DFT results

GeSb2SeTe3 (space group R3m), sheet, 1 layer by rev-vdW-DF2 (remark: doubtful) => ionization potential 5.25 eV